According to DFT (r2SCAN), Cu2ZnGa2S5 (C222) has a formation energy per atom of -0.8 eV per atom.
According to r2SCAN+rVV10, InCsBr3 (P-3m1) has a formation energy per atom of -1.4 eV per atom.
At the DFT (r2SCAN) level, Nb4AcO6 (P4/mmm) shows a formation energy per atom of -2.7 eV per atom.
According to r2SCAN+rVV10, Ge2Sb2TeI5 (P3m1) has a formation energy per atom of -0.3 eV per atom.
At the r2SCAN+D4 level, HgSi2Cl6 (R-3) shows a formation energy per atom of -1.2 eV per atom.
According to DFT (r2SCAN), CuCr4VS8 (Cm) has a formation energy per atom of -1.0 eV per atom.
At the DFT (r2SCAN) level, Re2UC2 (P-3m1) shows a formation energy per atom of -0.1 eV per atom.
At the DFT (r2SCAN) level, Cr7Al2Co2S16 (R3m) shows a formation energy per atom of -1.0 eV per atom.
According to DFT (r2SCAN), RuFeSr2O4 (I4/mmm) has a formation energy per atom of -2.0 eV per atom.
According to DFT (r2SCAN), CuMn2O6H (Pmn21) has a formation energy per atom of -1.5 eV per atom.
At the r2SCAN+rVV10 level, La2SbI2 (P-3m1) shows a formation energy per atom of -1.6 eV per atom.
According to HSEsol, Ag3KS2 (P-3m1) has a formation energy per atom of -0.4 eV per atom.